Simulation summary

amorphous phase of In-Ga-Zn-O with 1:1:2 cation stoichiometry, In atom (bonded to 4 O; 3.56 Å from the defect) at interstitial H (charge +1; as a hydroxyl; nearest metals Ga at 2.4 Å, Zn at 2.5 Å, Ga at 3.2 Å, In at 3.3 Å and In at 3.6 Å) by LAK on r2SCAN geometries (remark: such values missed their lab check, which had only other elements; a learned potential made the glass) → ¹¹⁵In NMR quadrupolar coupling parameter C_Q 138 MHz
molecular O2 trapped interstitially in an amorphous In/Ga/Zn oxide, In:Ga:Zn = 5:1:6, mean across sites adjacent to voids by HSE06 hybrid DFT (remark: a learned potential made the glass; not checked against measurements, and a related check on crystals missed) → (2−/0) defect level below the bottom of the conduction band 0.48 eV, (−/0) defect level below the bottom of the conduction band 0.70 eV, (2−/−) defect level below the bottom of the conduction band 0.27 eV
the gas-phase reaction Ru(CO)4(PF3) → Ru(CO)4 + PF3 by ωB97M-V//PBE0-D3(BJ) (remark: this method missed its lab check) → reaction enthalpy for bond cleavage at 298 K 143.7 kJ/mol, ΔGr at 298 K and 1 bar 94 kJ/mol, ΔGr at 500 K and 1 bar 58 kJ/mol, ΔGr at 700 K and 1 bar 23 kJ/mol
4H-carborundum, silicon-site vacancy (VSi), 4H polytype, charge -2, spin 1, on the quasi-cubic site of Si, about Cs symmetry, nucleus: Si with 4 C at 1.82 to 1.90 Å, 3.69 Å from the atom with the most spin, mean of 2 alike by HSE06 hybrid DFT (remark: not fully relaxed) → spin density integrated over the atom's Voronoi cell 0.006 electrons, s-projected spin magnetization within the atom's PAW sphere -0.003 electrons, p-orbital spin population in the atom's PAW sphere -0.007 electrons, Nd↑ − Nd↓ in the atom's PAW sphere 0.009 electrons
wurtzite AlN with Lu on 16.7% of the cation sites, (0001) film at -2% biaxial strain, one quasi-random Al40Lu8N48 cell by DFT-LDA (remark: not checked against measurements) → a 3.125 Å, unit-cell parameter c 5.093 Å
(2×2)-O/Ru(0001) (0.25 ML, hcp hollow), Si atom (bonded to 3 Cl and Si) of intact adsorbed Si2Cl6, coverage 0.99 × 10¹⁴ cm⁻² by r2SCAN+rVV10 (remark: at best metastable, as a reacted form is lower) → d_min(Si–Cl) 2.04 Å, longest Si-Cl bond distance 2.20 Å, bond length d(Si-Si) 2.48 Å, height h above the top non-H atom of the adsorbate-free slab 2.3 Å
cubic nickel disilicide [Fm-3m], suspended (111)-oriented film, 1.24 nm in thickness,, conduction along [10-1] at 300 K, slab of 12 atomic layers cleaved to leave Si 0.78 Å above the underlying Ni plane on each face, ordered array of 8 F adatoms per nm² on the upper face by PBEsol on rescaled r2SCAN geometries (remark: not checked against measurements) → width-normalized ballistic conductance 6.91 G₀/nm, G_ballistic/A 0.430 ×10¹⁵ S/m², bulk-normalized ballistic conductance per area 0.737, conductivity normalised by its bulk value at the same constant τ 0.652, ballistic conductance relative to the clean film along the same crystal direction 0.825
α-cristobalite SiO2(101) surface with 4.9 single silanol groups per nm², surface O atom (bonded to H, and to C of the adsorbate; donating an H bond to O; 0.5 Å above the adsorbate-free surface's top heavy atom) beside reacted HNCO (turned into CH2NO2 (with OH from the slab, on Si)), coverage 0.61 × 10¹⁴ cm⁻² by HSE06 ΔSCF on r2SCAN+rVV10 geometries (remark: its lab check passed, but had no case like this; other products may be lower) → O 1s XPS binding energy referred to the vacuum level of the surface before adsorption and calibrated to a single measured peak 539.60 eV, O 1s relative binding energy (substrate line set to zero) 1.65 eV
polar orthorhombic (Pca21) HfO2 with Zr on 75% of the cation sites, with the dopants filling adjacent cation planes in turn, normal to the polar phase's a axis, stress-free, Zr24Hf8O64 cell, uniform polarization reversal with oxygen crossing the cation planes, through Pbcm by r2SCAN+rVV10 → mean anion displacement relative to the cations 0.692 Å, anion effective charge Z_eff averaged over its displacement -2.03 e
cubic OsAl [Pm-3m], single-crystalline, specularity parameter p = 0, average over crystal orientations by RPBE + a Boltzmann size-effect model (remark: not checked against measurements; its bulk resistivity comes from a calculation that missed its lab check) → electrical resistivity at T = 295 K for a square cross-section interconnect line with 5 nm width 18.6 uOhm cm, electrical resistivity at T = 295 K for a square cross-section interconnect line with 10 nm width 12.6 uOhm cm, electrical resistivity at T = 295 K for a square cross-section interconnect line with 20 nm width 9.65 uOhm cm, electrical resistivity at T = 295 K for a square cross-section interconnect line with 50 nm width 7.97 uOhm cm
FSG (SiOF) with 7 at.% F (modeled as Si36F8O68), reaction Si-F + H2 → Si-H + HF of one molecule with one Si-F bond, local environment of one 1.58 Å bond selected for low product-state energy: target Si linked to 1 F and 3 O, outgoing F to 1 Si by r2SCAN+rVV10 (remark: this method missed its lab check on reaction energies; the glass is a bond-switching model) → overall reaction energy from the separated molecule and glass to the reacted glass and gaseous by-product (negative if exothermic) 1.44 eV
pristine TiN(100), Cl atom (bonded to Si, and to Ti of the surface; Cl-Si 2.39 Å, Cl-surface Ti 2.50 Å; one of 2 alike) of intact adsorbed Si(nPr)Cl3, coverage 0.86 × 10¹⁴ cm⁻² by r2SCAN+rVV10 (remark: at best metastable, as a reacted form is lower; a bond of the surface opens) → height h above the top non-H atom of the adsorbate-free slab 2.4 Å